DFT results

r²SCAN predicts that Ti2CuC in P63/mmc has a density of 5.514 g/cm^3, an avg. NN distance rNN of 2.261 Å, an a-axis length of 3.014 Å, a lattice constant c of 13.12 Å and an average nearest-neighbor distance at the 3-coordinate Ti site of 2.108 Å. GW (G0W0 from HSE06) predicts that RbNbS2 in P-6m2 (with the lattice vectors of KNbS2) has a calculated minimum vertical band gap of 1.733 eV. SOGGA11 predicts that SrBeSbH in P3m1 has a mh* (harmonic average over directions) of 1.433 m₀, a Hill shear modulus of 34.94 GPa, a VRH-averaged elastic modulus E of 82.31 GPa, a C11 of 104.2 GPa and a C12 of 20.41 GPa. RPA@r²SCAN predicts that LaZrCo2Ge2 in P-3m1 has a ΔHf of -0.62 eV/atom.